Simulation summary

- LaPdScSe3 (space group P21/m): r2SCAN G-modulus 26.5 GPa, tensile modulus 70.6 GPa, ν 0.33, ρ_calc 6.43 g/cm³, bulk modulus B 69.5 GPa, universal elastic anisotropy index 2.1
- PbMnO(BO3) (space group Pnma): r2SCAN+U G-modulus 31.6 GPa, tensile modulus 81.5 GPa, ν 0.29, ρ_calc 6.40 g/cm³, bulk modulus B 48.9 GPa, universal elastic anisotropy index 4.6